Formula, Symmetry, Case, Theory, Remark, Result
amorphous-phase InGaZnO₄, -, "O atom (of a hydroxyl; neighbours Zn at 1.97 Å (which has 4 O), Zn at 2.15 Å (5 O), Ga at 2.18 Å (6 O); H at 0.983 Å; 0.98 Å from the defect) at interstitial H (charge -1; as a hydroxyl; nearest metals Zn at 2.5 Å, Ga at 2.6 Å, Ga at 2.6 Å, Zn at 2.7 Å and In at 3.0 Å)", LAK ΔSCF on r²SCAN geometries, "a learned potential made the glass; it may ionize in a larger cell; metals trap two of the electrons, and in HSE06 such forms are almost never as stable as charge +1; includes a lasting rearrangement of the glass; without the cell's charged background, about 0.2 eV higher per unit of positive charge", core-electron binding energy shift ΔCEBE of O 1s from the O mean in the defect-free film 1.03 eV
rock-salt TiC, -, "diffusion of the B_{C}-Vac_{C} complex, path: the lowest for long-range travel", DFT-PBEsol, a rival form or path lies close; not checked against measurements, "activation volume for migration (positive when the barrier increases with pressure) 4.5 Å^3; biaxial strain sensitivity of the activation energy for migration, (001) plane, tension positive, signed minimum over orientations -185 meV/%; maximum ∂Em/∂ε_biax over orientations, (001) plane, tensile strain positive -83 meV/%; smallest signed change in migration barrier per unit tensile strain over all orientations, uniaxial stress along [100] -77 meV/%; maximum strain derivative of the migration barrier over orientations, uniaxial stress along [100] (tensile strain positive) 6 meV/%"
diamond cubic Si, -, "point defect Niᵢ, electrically neutral", HSE06 (partly with r²SCAN force constants) + T-matrix and Boltzmann transport, "the same calculation in r2SCAN missed its lab check; rough, as an atom is too loosely held to be harmonic", defect concentration at which κ_latt(300 K) is 10% below its defect-free value 5.3e+18 cm^-3; defect concentration at which κ_latt(300 K) is 50% below its defect-free value 8.3e+19 cm^-3
amorphous In-Ga oxide (In:Ga = 1:1), -, "O atom (bonded to 1 In and 2 Ga; 3.46 Å from the defect) at interstitial H (charge -1; as H on metal; nearest metals Ga at 1.7 Å, Ga at 2.2 Å, In at 2.3 Å, In at 2.9 Å and Ga at 3.1 Å)", DFT-r2SCAN, such values missed their lab check; a learned potential made the glass; usually not the lowest form at this charge; includes a lasting rearrangement of the glass, C_Q (e²qQ/h) of ¹⁷O 3.11 MHz; ηQ 0.66
ordered Hf₀.₅Zr₀.₅O₂, Cmmm, "point defect Bᵢ, using elemental reference phases for the atomic chemical potentials", r²SCAN with HSE06 band edges, a lower state may be missing; not checked against measurements, formation energy ΔEf with the Fermi level at the center of the bandgap -1.46 eV; most stable charge state with the Fermi level at midgap 3 e
"TiO₂/HfO₂ superlattice (rutile phase, (101) stacking)", -, "period of 1 + 1 cation planes, relaxed to zero stress, Pc symmetry, axes referred to ideal rutile", r²SCAN+rVV10, not checked against measurements, "unit-cell edge length a 4.694 angstrom; lattice parameter b 4.725 angstrom; c 3.094 angstrom; V/f.u. 34.31 Å^3; maximum absolute deviation of the lattice angles α, β, γ from 90° 0.4 °"
gaseous 2-C4F6, -, name: hexafluoro-2-butyne, ωB97M-V//ωB97X-D3(BJ), "not checked against measurements; unsure, as CCSD(T) disagrees", vertical electron detachment energy of the anion 2.53 eV
the reaction H2* + O* → OH* + H* on Ru(0001) precovered with 11.8 O per nm², -, 1.02 nm² cell, r²SCAN+rVV10//rev-vdW-DF2, the same calculation in rev-vdW-DF2 missed its lab check on clean surfaces' barriers; it binds differently on the clean surface, "coverage-induced shift of the transition-state energy from its clean-surface value, both relative to the gas phase 1.31 eV"
near-interface hydrogen interstitial in SiO₂/4H-SiC(11̄00), -, "z = 5.6 Å into a-SiO₂ (z = 0 at interface 2), nearest bonded atoms 1 O at q = +1 and 1 Si at q = -1", DFT-HSE06, "one site in one model; a metastable level; the H stays a proton, with its electrons on the stack's own atoms; this method missed its lab check", "Et − Ev (0/-1), a-SiO₂ 3.99 eV; CTL (0/-1) depth below the a-SiO₂ CBM 3.48 eV"
gas-phase reaction GaMe2(NSi2H6) → GaMe2 + NSi2H6, -, NSi2H6: disilylamido, a collision-limit estimate on PBE0-D3(BJ), not checked against measurements, upper limit of log10 k∞ (k∞ in s⁻¹) at 200 °C -25.0; upper limit of log10 k∞ (k∞ in s⁻¹) at 300 °C -17.3; upper limit of log10 k∞ (k∞ in s⁻¹) at 400 °C -11.9
gas-phase bond fission of SnH₂(AsH₃) yielding SnH(AsH₃) + H, -, -, CCSD(T)//ωB97X-D3(BJ), not checked against measurements, BDE at 0 K 2.68 eV
silver adatom on molybdenum (110), -, -, DFT-PBEsol, the same calculation in r2SCAN+rVV10 missed its lab check on barriers, hopping barrier along the easiest diffusion direction 0.190 eV
monoclinic ZrO₂ (P21/c) with compensating vacancies on 3.12% of the O sites and 6.25 cat.% Sr successively filling adjacent cation planes perpendicular to the b axis of the polar phase, -, fully relaxed Zr₃₀Sr₂O₆₂ supercell, DFT (LDA), not checked against measurements, ε∞ (mean) 5.18
zinc-blende Si₀.₅Ge₀.₅, -, "(Fᵢ + Hᵢ) complex, ordered alloy, q = 0", DFT-r2SCAN, such values missed their lab check; one k-point can split like atoms by about 0.3 eV; the frozen core may make Si's shifts 10 to 20% too large, "initial-state Si 2p BE shift vs. pristine bulk (one atom, 0.0 Å from defect center) 0.50 eV; initial-state Si 2p core-level binding-energy shift relative to the perfect crystal, averaged over 3 atoms 3.5 Å from the defect center -0.06 eV; initial-state Si 2p core-level binding-energy shift relative to the perfect crystal, averaged over 3 atoms 4.5 Å from the defect center 0.08 eV"
gas-phase dissociation Ru(Me-amd)(CO) → Ru(Me-amd) + CO, -, "Me-amd: N,N'-dimethylacetamidinato", r²SCAN-D4//ωB97X-D3(BJ), not checked against measurements; a ground state's spin is unsure, BDE at 0 K 3.08 eV
monoclinic HfO₂(1̄11) hydroxylated to 2.3 bridged and 2.3 terminal OH groups/nm², -, "C atom (bonded to O and Ru; one of 3 alike) of intact adsorbed tricarbonyl(2,3-dimethylbutadiene)ruthenium, surface concentration Γ = 0.76 nm⁻²", r²SCAN on r²SCAN+rVV10 geometries, "less sure, as electrons probably drifted into a level that the hole pulls down", "Q_Bader of C (final state, incl. core-hole charge) 0.38 e; ΔN_Bader of the adsorbate (core-hole state minus ground state, overestimates charge transfer) 0.11"
an isolated pair of neutral S and Sr atoms, -, "lowest electronic state found, relative to the separate atoms", scalar-relativistic ωB97M-V, not checked against measurements, pair interaction energy at an interatomic distance of 1.1 Å 82.03 eV; pair interaction energy at an interatomic distance of 1.2 Å 53.86 eV; pair interaction energy at an interatomic distance of 1.3 Å 35.70 eV; pair interaction energy at an interatomic distance of 1.4 Å 24.12 eV; pair interaction energy at an interatomic distance of 1.5 Å 16.31 eV; pair interaction energy at an interatomic distance of 1.6 Å 10.53 eV
4H-SiC, P63mc, "Hf on C's site, on the 2b site with 4 Si neighbours at a mean 1.88 Å", DD-RSH-CAM, "spin-orbit coupling matters here, and is left out; less sure for a partly filled d or f shell", (2+/3+) charge transition level above the VBM 0.33 eV; (2+/3+) charge transition level below the CBM 3.01 eV; (+/2+) charge transition level above the VBM 2.03 eV; (+/2+) charge transition level below the CBM 1.31 eV; (0/+) charge transition level above the VBM 2.41 eV; (0/+) charge transition level below the CBM 0.93 eV
wurtzite BeO, P63mc, "Hf on Be's site, charge +2", DFT-HSE06, "rough, as a distortion around the defect is nearly unstable", smallest eigenvalue of the on-site force-constant matrix of Hf 33.2 eV/Å²; on-site force constant of Hf along the intermediate principal axis 44.9 eV/Å²; largest eigenvalue of the on-site force-constant matrix of Hf 44.9 eV/Å²
HfSi (011) surface, Pnma, "outer planes as cut: Hf2/Si2/Si2/Hf2 at depths of 0.0/0.8/1.5/2.3 Å, axes: 6.9 × 3.8 × 5.2 Å", optB88-vdW//rev-vdW-DF2, not checked against measurements, specific surface energy 2.24 J/m2
"scandium-doped ZrO₂ in the polar Pca2_1 phase, Sc on 6.25% of cation sites with compensating V_O on 1.56% of O sites", -, "zero stress, single Zr₃₀Sc₂O₆₃ SQS cell, homogeneous polarization switching with polar and spacer layers interchanged", DFT-r2SCAN, not checked against measurements, "energy barrier to polarisation reversal, ΔEb 35.3 meV per formula unit; energy difference between the reversed and initial states at fixed dopant positions 12.9 meV per formula unit; half the switched polarization along c 47.4 μC cm⁻²"
β-Ga₂O₃, C2/m, "point defect Cr_{Ga}, Ga site surrounded by 4 O atoms averaging 1.84 Å away, m_tot(q = +2) = 1 μB, m_tot(q = +1) = 2 μB, q = +1 not in its ground-state configuration", DFT-r2SCAN, such energies were too low in their lab check, "vertical PL energy, conduction band electron captured by the defect at q = +2 1.30 eV"
one Ta atom on free-standing monolayer GaSe with one Se vacancy in the upper face, -, -, rev-vdW-DF2 on r²SCAN+rVV10 geometries, "not checked against measurements; the atom pulls one of the sheet's from its place; a trap on the path costs more to leave; from below, a trap on the path costs more to leave; leaving the opening costs more", "through-sheet diffusion barrier from above, starting at the landing site 0.25 eV; energy barrier for penetration through the sheet from below, measured from the landing site 0.53 eV"
one Sb atom on free-standing monolayer 1H-MoS2 with one Mo vacancy, -, -, RPBE on r²SCAN+rVV10 geometries, not checked against measurements; a trap on the path costs more to leave; assumes that the spin changes freely; leaving the opening costs more, penetration barrier through the sheet from the landing site 1.44 eV